Calculated properties

At the PBE+D3 level, a neutral oxygen vacancy defect (site 1 of 4) in ordered Ge0.5Si0.5O2 [#4] (24-atom cell, from the pure elements) (remark: doubtful: it includes the strain energy of another functional's geometry) shows a defect formation energy of 2.90 eV. At the DFT-r2SCAN level, a neutral germanium vacancy defect (site 1 of 2) in ordered Ge2.5Si0.5N4 [#82] (28-atom cell) shows a total magnetization of the cell of 4 μ_B and a largest atomic spin magnetic moment of 0.560 μ_B.